HSE06 predicts that a Se-on-Bi substitution (SeBi) (site 1 of 2) in Bi2 K1 Na2 Rb3 (P3m1) (1 of 8 replaced) has a total spin moment m_s of the cell of 1 μ_B and a largest local spin magnetic moment μ_spin of 0.010 μ_B.
MS0 gives an In-on-Zr substitution (InZr) in Ruddlesden-Popper Ba2ZrO4 (1 of 5 replaced) a total spin moment m_s of the cell of 1 μ_B and a largest local spin magnetic moment μ_spin of 0.199 μ_B.
PBEsol gives the neutral F vacancy (VF) in Bi1 F2 O2 Y1 (P-4m2) (periodic cell with 24 atoms) a total spin moment m_s of the cell of 0.969 μ_B and a largest local spin magnetic moment μ_spin of 0.101 μ_B.
r2SCAN+D3(BJ) predicts that V substituting for Cd (site 1 of 6) in MgCd6Te7 (R3m) (1 in 18) has a total spin moment m_s of the cell of 3 μ_B and a largest local spin magnetic moment μ_spin of 2.675 μ_B.
r2SCAN+D3(BJ)-ATM gives the neutral Br vacancy (Vac(Br)) (site 2 of 3) in Br6 Na3 V1 (C2) (periodic cell with 30 atoms) a total spin moment m_s of the cell of 7 μ_B and a largest local spin magnetic moment μ_spin of 2.334 μ_B.
r2SCAN+D3(BJ) predicts that the neutral Mg vacancy (VMg) in Cd1 Mg1 Te4 Zn2 (R3m) (periodic cell with 32 atoms) (remark: doubtful: the moment doesn't fit the electron count, so bands are partly filled on this k-mesh) has a total spin moment m_s of the cell of 1.482 μ_B and a largest local spin magnetic moment μ_spin of 0.175 μ_B.
vdW-DF-cx gives a Lu-on-Ba substitution (LuBa) (site 2 of 2) in Ba4 Ni1 O8 Sb1 (P2/m) (1 of 8 replaced) a total spin moment m_s of the cell of 3 μ_B and a largest local spin magnetic moment μ_spin of 1.168 μ_B.
MS0 predicts that a neutral B interstitial in CoAl11 (P-3m1) (48-atom cell) (remark: doubtful) has a total spin moment m_s of the cell of 3.866 μ_B.
r2SCAN+D3(BJ)-ATM gives a Br-on-Te substitution (BrTe) (6-fold site) in Ag1 O3 Te1 (P21/m) (1 of 8 replaced) a total spin moment m_s of the cell of 1 μ_B and a largest local spin magnetic moment μ_spin of 0.361 μ_B.
r2SCAN gives a vanadium-on-Te substitution in Mn1 O8 Sc2 Te1 (Cmmm) (1 of 4 replaced) (remark: doubtful) a total spin moment m_s of the cell of 11.07 μ_B.
PBEsol gives the neutral Ge vacancy (VGe) (site 3 of 3) in Ge3 Pt4 Si1 Ti4 (R3m) (periodic cell with 36 atoms) (remark: doubtful) a total spin moment m_s of the cell of 0.444 μ_B and a largest local spin magnetic moment μ_spin of 0.068 μ_B.
r2SCAN+D3(BJ)-ATM predicts that Br substituting for Se (site 2 of 5) in Ga7AlTe3Se5 (P3m1) (1 in 15) (remark: doubtful) has a total spin moment m_s of the cell of 0.250 μ_B and a largest local spin magnetic moment μ_spin of 0.022 μ_B.
r2SCAN+D3(BJ) gives a neutral Te-on-In antisite (TeIn) (site 4 of 4) in Ga4 In4 Se7 Te1 (P1) (periodic cell with 32 atoms) a total spin moment m_s of the cell of 1 μ_B and a largest local spin magnetic moment μ_spin of 0.335 μ_B.
r2SCAN predicts that Cd substituting for In (site 1 of 3) in In3Ga3As2Sb4 (P3m1) (1 in 9) (remark: doubtful) has a total spin moment m_s of the cell of 0.333 μ_B and a largest local spin magnetic moment μ_spin of 0.050 μ_B.
MS0 gives a Bi-on-Se substitution (BiSe) (site 2 of 4) in a sheet of Mo2 Se4 Te2 W1 (1 of 12 replaced) a total spin moment m_s of the cell of 1 μ_B and a largest local spin magnetic moment μ_spin of 0.246 μ_B.
SCAN+rVV10 gives the neutral Ga vacancy (VGa) (2-fold site) in Cr1 Ga3 (P42/mnm) (periodic cell with 32 atoms) (remark: doubtful) a total spin moment m_s of the cell of 3 μ_B and a largest local spin magnetic moment μ_spin of 1.855 μ_B.
r2SCAN+D3(BJ) gives a Si-on-As substitution (SiAs) (4-fold site) in Al1 As4 Ca3 Na3 (P63mc) (1 of 16 replaced) (remark: doubtful: the moment doesn't fit the electron count, so bands are partly filled on this k-mesh) a total spin moment m_s of the cell of 0.889 μ_B and a largest local spin magnetic moment μ_spin of 0.223 μ_B.
GAM predicts that a neutral In vacancy (site 2 of 3) in ScCu4In3O8 (P2/m) (32-atom cell) has a total spin moment m_s of the cell of 3 μ_B and a largest local spin magnetic moment μ_spin of 0.251 μ_B.
r2SCAN gives an In-on-Ge substitution (InGe) (site 1 of 2) in GeS2 (germanium disulfide) (Fdd2) (1 of 12 replaced) a total spin moment m_s of the cell of 1 μ_B and a largest local spin magnetic moment μ_spin of 0.099 μ_B.
HSE06 predicts that a N-on-O substitution (NO) in Ba2 O6 Sn1 Ti1 (Fm-3m) (1 of 24 replaced) has a total spin moment m_s of the cell of 1 μ_B and a largest local spin magnetic moment μ_spin of 0.721 μ_B.
PBEsol gives the neutral Ga vacancy (VGa) in Ga2 S2 Se2 Sr1 (Cccm) (periodic cell with 42 atoms) a total spin moment m_s of the cell of 1 μ_B and a largest local spin magnetic moment μ_spin of 0.275 μ_B.
PBEsol gives a Cu-on-Cd substitution (CuCd) in Cd2 Mg1 O4 Zn1 (C2/m) (1 of 8 replaced) a total spin moment m_s of the cell of 1 μ_B and a largest local spin magnetic moment μ_spin of 0.567 μ_B.
PBEsol predicts that the neutral P vacancy (VP) (site 2 of 2) in Br1 Cl1 P2 Sr4 (P2/m) (periodic cell with 32 atoms) (remark: doubtful) has a total spin moment m_s of the cell of 0.143 μ_B and a largest local spin magnetic moment μ_spin of 0.004 μ_B.
PBEsol+D3(BJ) predicts that a Na-on-Sr substitution (NaSr) (8-fold site) in monoclinic strontium orthosilicate (1 of 8 replaced) has a total spin moment m_s of the cell of 1 μ_B and a largest local spin magnetic moment μ_spin of 0.382 μ_B.